DFT results

gas-phase reaction HfCl4 + cyclo[OSiH2OSiH2OSiH2] → Hf(OSiH2OSiH2OSiH2Cl)Cl3, second reactant: a molecular model of a siloxane ring of three Si; surface modeled: silica; ωB97X-D3(BJ) (remark: the new group bends back onto the metal, which a surface may not allow); molar reaction entropy ΔrS at T = 298 K and p = 1 bar: -149.7 J/(mol K); reaction zero-point energy change ΔE_ZPE: 2.9 kJ mol⁻¹
rhombohedral aluminium trifluoride, C-on-F substitution; DD-RSH-CAM; C–Al nearest-neighbour bond length for charge -3: 1.97 Å; displacement of C from the lattice site in charge state -3: 1.06 Å
gaseous SbI, name: antimony monoiodide; ωB97M-V//ωB97X-D3(BJ); Sb 5p weight in the hole orbital created by vertical ionization: 81 %; I 5p weight in the hole orbital created by vertical ionization: 18 %; r_rms of the orbital vacated on vertical ionisation: 1.9 Å
gallium mononitride, O-on-N substitution next to a Ga monovacancy, charge -1, spin 1/2, about C1 symmetry, nucleus: Ga with 4 N at 1.92 to 1.95 Å, 1.93 Å from the atom with the most spin; r2SCAN on HSE06 geometries; ⁶⁹Ga quadrupole coupling constant: -10.0 MHz; integrated spin magnetization in the atom's Voronoi volume: -0.004 electrons
solid Al(C8H20N3)Cl2 (C8H20N3 has SMILES CN(C)CC[N-]CCN(C)C), molecular crystal, space group P21/c, 4 formula units per primitive cell, hypothetical packing copied from the Ga analogue, an ordered model of a disordered crystal; rev-vdW-DF2; volumetric mass density: 1.332 g cm⁻³; lattice repeat distance along the unique axis: 13.546 Å
surface reaction Al(CH3)2ClF* + RuF4* ⟶ Ru(CH3)F4* + Al(CH3)ClF* on the Al-terminated RuAl(100) slab; rev-vdW-DF2 (remark: the barrier may be too low, as DFT didn't follow the whole path); Al-C bond length in the transition state (breaking bond): 2.28 Å; C···Ru distance in the TS geometry (bond making): 2.27 Å; imaginary frequency of the transition state (magnitude, rigid slab): 202 cm⁻¹; net Bader charge of the adsorbate at the transition state: -3.47 e; zero-point vibrational energy correction to the forward reaction barrier: 0.00 eV
gaseous triethylindium (InEt3), C atom (bonded to 2 H, C and In; one of 3 alike), isolated molecule; r2SCAN on r2SCAN+rVV10 geometries; ground-state q_Bader(C): -0.34 e; Bader atomic charge q(C) in the core-hole final state, hole charge counted: -1.14 e
Ge–Ge oxidation in GeH2(OH)–GeH3 (Ge cluster model) by CH3CO3H(aq), stepwise oxidation mechanism, 3 additional explicit waters, etchant concentration 1 mol/L; ωB97M-V/SMD//B3LYP-D4 (remark: this method missed its lab check; B3LYP-D4 and ωB97M-V disagree, so the saddle may be misplaced; probably too high, as this functional overestimates saddles with a long O-O bond; ωB97M-V's barriers for Ge and SiGe are far above those from measured etch rates); gas-phase electronic term ΔE‡_gas of the Gibbs energy of activation at 25 °C: 64.9 kJ mol⁻¹; contribution of implicit solvation to the free energy of activation at 25 °C: -6.0 kJ mol⁻¹; ZPE part of the Gibbs barrier (25 °C): 1.9 kJ mol⁻¹; thermal enthalpy part of the Gibbs energy barrier at 25 °C: 2.3 kJ mol⁻¹; −TΔS contribution to ΔG‡ at 25 °C: 46.6 kJ mol⁻¹
a single Mo adatom at a close-packed step, with Mg in every second site of its edge, of Mo(110); r2SCAN+rVV10 (remark: this method missed its lab check on metal adatoms; the adatom is metastable, as it's lower once it enters or rearranges the surface; the slab's magnetism may be an artefact; the added element's arrangement is assumed); atomic adsorption energy at the ascending step edge, relative to the free atom (negative if bound): -5.475 eV
amorphous InGaZnO4 with a low mass density of 5.24 g cm⁻³, In atom (neighbours O at 2.06, 2.08, 2.09, 2.15 and 2.16 Å; nearest metal Ga at 2.93 Å; 4.96 Å from the defect) at an O vacancy holding one H (charge 0; as H on metal; the missing O was bonded to 1 In, 1 Ga and 1 Zn; nearest metals Ga at 1.9 Å, Zn at 2.3 Å, In at 2.3 Å, Zn at 2.7 Å and In at 3.2 Å); r2SCAN (remark: not checked against measurements; a learned potential made the glass; it may ionize in a larger cell; this method's Ga and In couplings were 30 to 70% too small in two measured radicals; the isotropic part lacks core polarization; this form is never the stable one in HSE06); isotropic part of the ¹¹⁵In hyperfine tensor: 56.7 MHz; weakest principal hyperfine coupling to the indium-115 nucleus: 56.5 MHz; ¹¹⁵In HFCC (intermediate-magnitude principal component): 56.7 MHz; largest-magnitude principal value of the ¹¹⁵In hyperfine tensor: 57.0 MHz
an isolated pair of neutral N and As atoms, lowest electronic state found, classical scattering by the repulsive part of the potential, by centre-of-mass energy; scalar-relativistic CCSD(T) (remark: not checked against measurements); cross section for momentum transfer at an energy of 100 eV: 2.40 Å²; cross section for momentum transfer at an energy of 300 eV: 1.36 Å²
organosilicate glass (SiCOH) with 25% of the bridging O atoms replaced by CH2 (Si32C16O48H32 supercell), one triplet O2 molecule, at the minimum-energy site of one simulation cell, centre 2.62 Å from the closest atom of the guest-free glass, closest contact O···H = 2.57 Å; rev-vdW-DF2 on r2SCAN+rVV10 geometries (remark: not checked against measurements; the glass is a bond-switching model; the search can miss sites where the gas takes an electron or reacts); solution energy E_sol (gas-phase reference, negative = bound): -0.26 eV
Ta2AlC in P6_3/mmc, Cu hopping between interstitial positions; r2SCAN (remark: not checked against measurements); barrier to migration parallel to the (001) plane: 0.91 eV; upper bound on the barrier to 3D long-range migration, Em: 8.10 eV; solution energy at the highest saddle point, relative to bulk Cu: 1.60 eV
gaseous MoO2Me⁻, triplet, anion of: methyldioxomolybdenum; ωB97X-D3(BJ) (remark: a ground state's spin is unsure); vibrational zero-point energy: 1.077 eV; ω_min (harmonic): 61 cm⁻¹; highest vibrational frequency in the harmonic approximation: 3083 cm⁻¹
gaseous ZnCl2(NHMe2), name: dichloro(dimethylamine)zinc; B2GP-PLYP-D3(BJ)//ωB97X-D3(BJ) (remark: not checked against measurements; an electronic state is unsure); IP_vert: 10.43 eV
ZrO2 in space group Pca2₁ (No. 29), single-domain (111) epitaxial film at +1% in-plane biaxial strain, 1 ∥ long axis, 3 ∥ polarization defined relative to the fluorite phase; r2SCAN (remark: not checked against measurements); stiffness matrix element C44: 83 GPa; stiffness matrix element C55: 75 GPa; stiffness matrix element C66: 113 GPa